Calculated properties

compound & symmetry & method & calculated direct band gap [eV] \\
\hline
tetragonal potassium tetrafluoroindate & I-4m2 & revPBE & 4.160 \\